Simulation summary

clean Cu(111), reaction BuSH → SH* + C4H9* (BuSH = butanethiol), lateral cell area: 0.88 nm²
functional: r²SCAN+rVV10
remark: not checked against measurements
energy change from isolated reactants to adsorbed products, surface annealed: -1.34 eV

the reaction Al(acac)Cl2* → AlCl2* + acac* on Al/Rh-terminated RhAl(110), acac: acetylacetonate
functional: RPBE//rev-vdW-DF2
remark: this method puts whole depositions too far uphill
reaction energy with each species adsorbed separately: 0.33 eV

amorphous Si2N2O with 1.7 NH2, 3.4 OH and 3.4 NH per nm², reaction O-H* + MoF6 → O-MoF5* + HF, 1.18 nm² cell
functional: HSE06-D3(BJ)//r²SCAN+rVV10
remark: not checked against measurements; its edge-sharing tetrahedra may be unusually reactive; one patch of a glass that a learned potential made; the slab has a lower form
ΔE, separated reactants → adsorbed products: -1.30 eV
ΔEr for non-interacting reactants going to non-interacting products: -0.79 eV
reaction energy for desorption of the gaseous product: 0.51 eV

amorphous Ga2O3, reaction Ga-O + H2O → Ga-OH + H-O of one molecule with one Ga-O bond, lowest found in a search over such bonds
functional: PBE0-D3(BJ) on r²SCAN+rVV10 geometries
remark: the same calculation in r2SCAN+rVV10 missed its lab check on reaction energies; a learned potential made the glass; the search is unsure in glasses with a metal; the attacked bond doesn't fully break
ΔEr with respect to the isolated gas molecule and the empty glass host (exothermic if < 0): -1.13 eV

reaction Ir(cod)* + O* → Ir(cyclo[CCH2CH2CHCHCH2CH2CH])* + OH* on Ir(211), cod: 1,5-cyclooctadiene
functional: r²SCAN+rVV10//rev-vdW-DF2
remark: this method puts whole depositions too far uphill
reaction energy with each species adsorbed separately: -0.44 eV

reaction Pt(MeCp)* → Pt(cyclo[C(CH2)CHCHCHCH])* + H* on Si-terminated PtSi(011) (axes b < a < c)
functional: rev-vdW-DF2
remark: this method puts whole depositions too far uphill
reaction energy with each species adsorbed separately: -0.85 eV

SiHCH₃* dissociation into CH₃* and SiH* on Co(0001)
functional: RPBE//rev-vdW-DF2
remark: not checked against measurements
reaction energy with each species adsorbed separately: 0.77 eV

reaction CH2* → CH* + H* on Si-terminated ZrSi2(021) (axes c < a < b)
functional: r²SCAN+rVV10//rev-vdW-DF2
remark: not checked against measurements
reaction energy with each species adsorbed separately: -0.44 eV

a-Si₃N₄ surface bearing 4.3 NH₂ groups and 4.3 NH groups per nm², reaction N-H* + Ru(tmm)(CO)3 → N-Ru(CO)3(tmm·H)* (Ru(tmm)(CO)3 = tricarbonyl(trimethylenemethane)ruthenium) at a full inhibitor layer of HCOOH (bound by HCOOH + NH2* → CHO2* + NH3; 4.3 per nm²), lateral cell area: 1.16 nm²
functional: HSE06-D3(BJ)//r²SCAN+rVV10
remark: not checked against measurements; its edge-sharing tetrahedra may be unusually reactive; one patch of a glass that a learned potential made; the slab has a lower form
ΔE, separated reactants → adsorbed products: -0.15 eV

amorphous Al₂O₃ film surface with an areal OH density of 7.2/nm², reaction [CHO2]* + MoCl5 → Cl* + [CHO2]MoCl4* at a full inhibitor layer of HCOOH (bound by HCOOH + OH* → CHO2* + H2O; 4.5 per nm²), lateral cell area: 1.11 nm²
functional: rev-vdW-DF2//r²SCAN+rVV10
remark: not checked against measurements; in the adsorbed product the ligand only bridges to the surface; one patch of a glass that a learned potential made; the slab has a lower form
ΔE, separated reactants → adsorbed products: -0.33 eV

amorphous HfO₂ film surface with an areal OH density of 6.7/nm², reaction O-[C4H12NSi]* + Hf(NEtMe)4 → O-Hf(NEtMe)3* + [C4H12NSi]NEtMe (Hf(NEtMe)4 = tetrakis(ethylmethylamido)hafnium) at a full inhibitor layer of bis(dimethylamino)dimethylsilane (bound by SiMe2(NMe2)2 + H* → SiC4H12N* + C2H7N; 1.7 per nm²), less one molecule per cell,, lateral cell area: 1.19 nm²
functional: HSE06-D3(BJ)//r²SCAN+rVV10
remark: not checked against measurements; one patch of a glass that a learned potential made
ΔE, separated reactants → adsorbed products: -0.66 eV
ΔEr for non-interacting reactants going to non-interacting products: -0.41 eV

CO* dissociation to C* and O* on Mo(110) at a precoverage of 12.5 CO nm⁻², simulation cell of 1.12 nm² in the surface plane
functional: RPBE//rev-vdW-DF2
remark: not checked against measurements
reaction energy with each species adsorbed separately: -0.24 eV